Simulation summary

With r²SCAN, we obtain for Cu1 Ge2 Mn1 Y1 [I-4m2] an interband ε2 (3 eV) of 13 and an interband ε2 (5 eV) of 9.6.
With r²SCAN, we obtain for CuPd$_2$Sn [No. 225] an interband ε2 (0.5 eV) of 17, an interband ε2 (0.75 eV) of 4.7, an interband ε2 (1 eV) of 2.2, an interband ε2 (1.25 eV) of 1.3, an interband ε2 (1.5 eV) of 1.1 and an interband ε2 (2 eV) of 6.3.
With r²SCAN, we obtain for Ga$_3$IrMg$_3$ [No. 12] an interband ε2 (3 eV) of 14 and an interband ε2 (5 eV) of 5.3.
Calculations on V3Al [P4/mmm] with r²SCAN yield an interband ε2 (0.5 eV) of 35, an interband ε2 (0.75 eV) of 37, an interband ε2 (1 eV) of 34, an interband ε2 (1.25 eV) of 31, an interband ε2 (1.5 eV) of 30 and an interband ε2 (2 eV) of 26.